At the r²SCAN+rVV10 level, an adsorbed Al monomer on TiN(111) precovered with one monolayer of F in the positions of the next N atoms (remark: an idealized termination) shows a distance to the nearest F atom (at the easiest hop's saddle) of 1.89 Å, a height above the clean surface's outermost atom (at the easiest hop's saddle) of 1.84 Å, a Bader charge (at the easiest hop's saddle) of 1.00 e and a magnitude of its Hirshfeld spin moment (at the easiest hop's saddle) of 0.00 μB.